Calculated properties

[HSE06 on r2SCAN geometries] Ga-Zn-O in the amorphous phase (Ga:Zn at. ratio 2:1), O vacancy holding two H (charge +1; as H2; the missing O was bonded to 2 Ga and 2 Zn; nearest metals Ga at 2.2 Å, Ga at 2.3 Å, Zn at 2.3 Å, Zn at 2.4 Å and Zn at 3.4 Å) (remark: not checked against measurements; a learned potential made the glass; this form is never the stable one in HSE06): rms width of the whole ESR spectrum from In, Ga and H hyperfine coupling = 50.6 mT, overall ESR hyperfine broadening from In, Ga and H nuclei (standard deviation σ, single dominant nucleus excluded) = 5.8 mT, spin participation number divided by the number of atoms in the cell (N ≈ 170) = 0.051
[LAK on r2SCAN geometries] Ga-Zn-O in the amorphous phase (Ga:Zn at. ratio 1:1), O vacancy holding one H (charge 0; as H on metal; the missing O was bonded to 1 Ga and 3 Zn; nearest metals Zn at 1.8 Å, Ga at 1.9 Å, Zn at 1.9 Å, Zn at 2.0 Å and Zn at 3.7 Å) (remark: not checked against measurements; a learned potential made the glass; it may ionize in a larger cell; this form is never the stable one in HSE06): rms width of the whole ESR spectrum from In, Ga and H hyperfine coupling = 4.2 mT, overall ESR hyperfine broadening from In, Ga and H nuclei (standard deviation σ, single dominant nucleus excluded) = 3.0 mT, spin participation number divided by the number of atoms in the cell (N ≈ 160) = 0.045
[DFT (r2SCAN)] Ga-Zn-O in the amorphous phase (Ga:Zn at. ratio 1:2), O vacancy holding one H (charge 0; as H on metal; the missing O was bonded to 2 Ga and 1 Zn; nearest metals Ga at 1.7 Å, Ga at 2.0 Å, Zn at 2.1 Å, Zn at 2.5 Å and Zn at 3.4 Å) (remark: not checked against measurements; a learned potential made the glass; this form is never the stable one in HSE06): rms width of the whole ESR spectrum from In, Ga and H hyperfine coupling = 85.6 mT, overall ESR hyperfine broadening from In, Ga and H nuclei (standard deviation σ, single dominant nucleus excluded) = 12.1 mT, spin participation number divided by the number of atoms in the cell (N ≈ 160) = 0.047
[HSE06 on r2SCAN geometries] amorphous In-Ga-Zn oxide (In:Ga:Zn = 3:2:1), O vacancy holding one H (charge 0; with one electron trapped on metals) (remark: not checked against measurements; a learned potential made the glass; such forms are almost never the stable ones; most sites may ionize in a larger cell; some sites have a separate and much higher structure than the next lower charge's): σ of the entire EPR pattern (In, Ga and H hfs), avg. of 14 sites = 248.2 mT, minimum standard deviation of the full EPR spectrum due to In, Ga and H hyperfine coupling among 14 sites = 68.2 mT, standard deviation σ of the entire electron paramagnetic resonance spectrum due to indium, gallium and hydrogen hyperfine splittings, largest of 14 sites = 549.5 mT, 1σ spread of ΔB_rms for the full ESR pattern from In, Ga and H hyperfine splittings (14 sites) = 161.5 mT
[HSE06 on r2SCAN geometries] amorphous multicomponent oxide with In, Ga and Zn cations in a mole ratio of 2:1:1, O vacancy with one H 3.4 Å away (charge 0; as H on metal; the missing O was bonded to 3 In and 1 Zn; the metals nearest to the vacant site are Ga at 1.7 Å, In at 1.8 Å, In at 2.3 Å, Zn at 2.9 Å and In at 3.6 Å) (remark: not checked against measurements; a learned potential made the glass; this form is never the stable one in HSE06): rms width of the whole ESR spectrum from In, Ga and H hyperfine coupling = 114.0 mT, overall ESR hyperfine broadening from In, Ga and H nuclei (standard deviation σ, single dominant nucleus excluded) = 63.0 mT, spin participation number divided by the number of atoms in the cell (N ≈ 170) = 0.036
[LAK on r2SCAN geometries] In-Ga-O in the amorphous phase (In:Ga at. ratio 1:2), O vacancy holding one H (charge 0; as H on metal; the missing O was bonded to 3 Ga; nearest metals Ga at 1.6 Å, Ga at 1.9 Å, Ga at 2.3 Å, In at 3.3 Å and In at 3.7 Å) (remark: not checked against measurements; a learned potential made the glass; it may ionize in a larger cell; this form is never the stable one in HSE06): rms width of the whole ESR spectrum from In, Ga and H hyperfine coupling = 80.2 mT, overall ESR hyperfine broadening from In, Ga and H nuclei (standard deviation σ, single dominant nucleus excluded) = 30.2 mT, spin participation number divided by the number of atoms in the cell (N ≈ 180) = 0.041
[HSE06 on r2SCAN geometries] low-density amorphous InGaZnO4 (5.24 g/cm³), O vacancy holding one H (charge 0; as H on metal; the missing O was bonded to 2 Ga and 1 Zn; nearest metals Zn at 1.8 Å, Ga at 2.0 Å, Ga at 2.8 Å, Ga at 3.7 Å and Ga at 4.0 Å) (remark: not checked against measurements; a learned potential made the glass; this form is never the stable one in HSE06): rms width of the whole ESR spectrum from In, Ga and H hyperfine coupling = 701.6 mT, overall ESR hyperfine broadening from In, Ga and H nuclei (standard deviation σ, single dominant nucleus excluded) = 12.6 mT, spin participation number divided by the number of atoms in the cell (N ≈ 170) = 0.019
[DFT (r2SCAN)] amorphous In-Ga-Zn oxide (In:Ga:Zn = 1:3:6), O vacancy holding one H (charge 0; as H on metal; the missing O was bonded to 2 Ga and 1 Zn; nearest metals Ga at 1.7 Å, Zn at 2.0 Å, Ga at 2.3 Å, Zn at 3.2 Å and Ga at 3.3 Å) (remark: not checked against measurements; a learned potential made the glass; this form is never the stable one in HSE06): rms width of the whole ESR spectrum from In, Ga and H hyperfine coupling = 27.4 mT, overall ESR hyperfine broadening from In, Ga and H nuclei (standard deviation σ, single dominant nucleus excluded) = 10.0 mT, spin participation number divided by the number of atoms in the cell (N ≈ 150) = 0.051